zincblende ZnPo / r²SCAN's bands fitted to HSE06's (with spin-orbit coupling) / band gap (+) or band overlap (−) of the band structure used, in HSE06 with SOC 0.00 eV
MoO3 (space group P63/m) / DFT (r2SCAN) / ΔHf -2.0 eV/atom; vs measured: MoO3 (orthorhombic, Pnma): formation enthalpy -745.17 kJ/mol, or -1.9308 eV/atom (298.15 K, combustion calorimetry)
Hf2TiN3 (space group I4/mmm), (001) surface / DFT (r2SCAN) / surface energy σ 1.3 J/m²
triclinic Cd3Ag6Sb4Se9S3 (space group P1, no. 1) / hybrid DFT (HSE06) / calculated minimum direct energy gap 1.54 eV / calculated SOC-corrected band gap 1.47 eV
rhombohedral NiTc3Sc2 (space group R-3m, no. 166) / DFT (r2SCAN) / formation energy with respect to competing phases 11 meV/atom / N(EF) 0.82 per eV per atom
rhombohedral Sc2Y4Li2N7 (space group R-3m, no. 166) / DFT (r2SCAN) / bulk elastic modulus 153 GPa
trigonal Al2Co2Si (space group P-3m1, no. 164), (0001)-oriented surface, ISPIN = 1 / DFT (r2SCAN) / surface energy σ 2.0 J/m²
beta-TaON (space group P21/c), (11-1) surface / DFT (r2SCAN) / surface energy σ 1.4 J/m²
monoclinic WO3 (space group P2_1, no. 4) / r²SCAN, of the electrons alone, at long wavelengths / real part of the refractive index 2.288 / optical anisotropy Δn 0.311; vs measured: WO3 (P21/c): refractive index 2.5 (single crystal, 298 K, mean of principal indices, modified Chaulnes method), size of the birefringence 0.42 (single crystal, 298 K, maximum birefringence, modified Chaulnes method)
tetragonal GaPr4La2Li2 (space group I4/mmm, no. 139) / DFT (PBEsol) / shear modulus G 13 GPa / Young's modulus (Y) 34 GPa
trigonal PbTl2Te3 (space group P-3m1, no. 164) / r²SCAN+rVV10 / mass per unit volume 8.41 g/cm³ / formation energy with respect to competing phases 59 meV/atom / crystal binding energy relative to isolated atoms 2.82 eV/atom / N(EF) 0.61 per eV per atom
orthorhombic Bi2Mg3LiCsSe (space group Aem2, no. 39), donors: 10, acceptors: 10, bias: 0.3 / HSE06 with spin-orbit coupling / calculated minimum direct gap minus fundamental gap 0.00 eV / n-region electron density-of-states mass mde 0.27 m₀